MoVC₂ (R3̄m, no. 166) was studied in DFT-PBE, where its theoretical band gap equals 0.00 eV. Within r2SCAN+rVV10, NiRbO₂ (C2/m, no. 12) is found to have a theoretical band gap of 0.76 eV.